DFT results

When ZnTe (F-43m) is calculated with HSE06, the isotropic on-site force constant of Te is 7.5 eV/Å².